PET-OMat-S (machine-learned potential) gives raspite (PbWO₄) (P2₁/c) (uniaxial [100] strain of +1%, laterally clamped) a strain energy E_s of 0.451 meV/atom and a σ (uniaxial, tension positive) of 0.884 GPa. rev-vdW-DF2 predicts that cubic K3Bi (Fm-3m) (+2% uniaxial strain along [110]) has a strain energy E_s of 0.758 meV/atom and a σ (uniaxial, tension positive) of 0.297 GPa. DFT (r2SCAN) predicts that CaBe₂As₂ (P-3m1) (uniaxial [0001] strain of +1%) has a strain energy E_s of 0.756 meV/atom and a σ (uniaxial, tension positive) of 1.412 GPa. PBE+D3(BJ) gives LiScS₂ (P3m1) (biaxially strained by +2% in the (0001) plane, cell otherwise fixed) a strain energy E_s of 4.538 meV/atom and an average in-plane stress (tensile positive) of 1.908 GPa. PET-OMat-S (machine-learned potential) predicts that ordered Ge₀.₅Si₀.₅O₂ (I-4) ((110) in-plane biaxial strain of +1.5%) has a strain energy E_s of 1.788 meV/atom and an average in-plane stress (tensile positive) of 1.150 GPa. DFT-PBE gives Ba₂SnTiO₆ (P4/mmm) (uniaxial [100] strain of +3%) a strain energy E_s of 7.305 meV/atom and a σ (uniaxial, tension positive) of 5.569 GPa. DFT-PBE gives tetragonal K₂SnCl₆ (uniaxial [001] strain of +1.5%) a strain energy E_s of 0.177 meV/atom and a σ (uniaxial, tension positive) of 0.173 GPa. SevenNet-l3i5 (machine-learned potential) predicts that RuCo₃ (R-3m) ((0001) in-plane biaxial strain of -3%) has a strain energy E_s of 33.04 meV/atom and an average in-plane stress (tensile positive) of -16.22 GPa. SevenNet-l3i5 (machine-learned potential) gives CsW₃O₉ (P6/mmm) (uniaxial [0001] strain of -1%) a strain energy E_s of 2.238 meV/atom and a σ (uniaxial, tension positive) of -4.940 GPa. PET-OMat-S (machine-learned potential) predicts that TiTaN₂ (P4/mmm) ((001) in-plane biaxial strain of +1%) has a strain energy E_s of 4.101 meV/atom and an average in-plane stress (tensile positive) of 6.345 GPa. DFT-PBEsol gives CdZnO2 (P-4m2) (+1% biaxial strain in the (100) plane, other dimensions held) a strain energy E_s of 2.268 meV/atom and an average in-plane stress (tensile positive) of 2.584 GPa. PBE+D3(BJ) gives Hf₂TiSe₆ (P-3m1) (biaxially strained by +2.4% in the (11-20) plane, cell otherwise fixed) a strain energy E_s of 6.511 meV/atom and an average in-plane stress (tensile positive) of 1.901 GPa. DFT-PBE predicts that delafossite CuInO₂ (R-3m) ((10-10) in-plane biaxial strain of -0.8%) has a strain energy E_s of 1.534 meV/atom and an average in-plane stress (tensile positive) of -2.007 GPa. PET-OMAD-S (machine-learned potential) predicts that Ge3Si (P-3m1) (+2% biaxial strain in the (11-20) plane, other dimensions held) has a strain energy E_s of 9.251 meV/atom and an average in-plane stress (tensile positive) of 3.177 GPa. DFT (r2SCAN) gives CdZn2HgSe2Te2 (Cmm2) (+4.5% shear strain between [010] and [100]) a strain energy E_s of 2.241 meV/atom and a shear stress τ of 0.535 GPa. SevenNet-0+D3(BJ) (machine-learned potential) gives Al₃As₂Sb (P3m1) ((0001) in-plane biaxial strain of +0.5%) a strain energy E_s of 0.442 meV/atom and an average in-plane stress (tensile positive) of 0.564 GPa. SCAN gives Mg₄HfSiO₈ (C2/m) (uniaxial [010] strain of -2%) a strain energy E_s of 2.631 meV/atom and a σ (uniaxial, tension positive) of -3.863 GPa. MACE-MPA-0 (machine-learned potential) gives α-Mn₂O₃ (Ia-3) (uniaxial [001] strain of +0.75%) a strain energy E_s of 0.238 meV/atom and a σ (uniaxial, tension positive) of 1.038 GPa. PET-MAD-S 1.6 (machine-learned potential) predicts that klockmannite CuSe ((0001) in-plane biaxial strain of +2%) has a strain energy E_s of 8.765 meV/atom and an average in-plane stress (tensile positive) of 3.382 GPa. PET-OMat-S (machine-learned potential) gives TiAs (Fm-3m) ((001) in-plane biaxial strain of -4.5%) a strain energy E_s of 75.94 meV/atom and an average in-plane stress (tensile positive) of -17.28 GPa. PET-OMat-S+D3(BJ) (machine-learned potential) gives ordered Hf₀.₅Zr₀.₅Se₂ (I-4m2) (uniaxial [001] strain of +3%) a strain energy E_s of 2.763 meV/atom and a σ (uniaxial, tension positive) of 1.177 GPa. DFT-PBEsol predicts that ordered Hf₀.₂₅Zr₀.₂₅Ti₀.₅O₂ (Cm) (under +1.12% shear between [010] and [100]) has a strain energy E_s of 0.175 meV/atom and a shear stress τ of 0.395 GPa. DFT-PBE predicts that CsTlAs₂F₁₂ (P-1) ((001) in-plane biaxial strain of -1.2%) has a strain energy E_s of 0.758 meV/atom and an average in-plane stress (tensile positive) of -0.241 GPa. MACE-MPA-0 (machine-learned potential) predicts that Mg₂Pt₃O₈ (R-3m) ((10-10) in-plane biaxial strain of +3%) has a strain energy E_s of 13.65 meV/atom and an average in-plane stress (tensile positive) of 5.895 GPa. SevenNet-l3i5+D3(BJ) (machine-learned potential) predicts that Pb₃Zr₂TiO₉ (Amm2) ((001) in-plane biaxial strain of -1%) has a strain energy E_s of 2.226 meV/atom and an average in-plane stress (tensile positive) of -2.544 GPa. DFT-PBE predicts that TaNbO5 (Pmm2) (-1% biaxial strain in the (100) plane) has a strain energy E_s of 2.917 meV/atom and an average in-plane stress (tensile positive) of -3.146 GPa. DFT-PBE predicts that GaNbO₄ (Cmmm) (biaxially strained by +1.5% in the (001) plane, cell otherwise fixed) has a strain energy E_s of 5.330 meV/atom and an average in-plane stress (tensile positive) of 5.302 GPa. GFN1-xTB (tight binding) gives Ga7AlN8 (Cm) (-1.5% uniaxial strain along [010], other dimensions held) a strain energy E_s of 1.599 meV/atom and a σ (uniaxial, tension positive) of -2.689 GPa. DFT-PBEsol gives ordered Sr₀.₅Ca₀.₅TiO₃ (Cmcm) ((001) in-plane biaxial strain of +2%) a strain energy E_s of 9.638 meV/atom and an average in-plane stress (tensile positive) of 6.648 GPa. PET-OMat-S (machine-learned potential) predicts that a sheet of Pb2SSe (+1% uniaxial strain in its plane, at right angles to a shortest lattice vector) has a strain energy E_s of 0.317 meV/atom and a σ_2D (uniaxial, tensile positive) of 0.213 N/m. PET-OMAD-S (machine-learned potential) predicts that Nb₂Ti₃W₃N₈ (P3m1) ((0001) in-plane biaxial strain of +1%) has a strain energy E_s of 3.611 meV/atom and an average in-plane stress (tensile positive) of 5.711 GPa. MACE-MPA-0 (machine-learned potential) predicts that HfTi₂SiO₈ (C2/m) (biaxially strained by +2% in the (001) plane, cell otherwise fixed) has a strain energy E_s of 13.25 meV/atom and an average in-plane stress (tensile positive) of 9.854 GPa.